DFT results

(111)-oriented bixbyite Y2O3 with a bare surface, surface Y atom (bonded to 5 O, and to O of the adsorbate; 0.8 Å below the adsorbate-free surface's top heavy atom) beside reacted acetylacetone (enol) (split into C5H7O2 (on Y) and H (on O)), surface concentration Γ = 0.52 nm⁻² | PBEsol ΔSCF on r²SCAN+rVV10 geometries (remark: its lab check passed, but had no case like this; its calibration, in a metal, may not carry over; other products may be lower; less sure for a transition metal in a compound) | Y 3d5/2 BE (vs. E_vac of the adsorbate-free surface, one-point calibration to experiment) 161.00 eV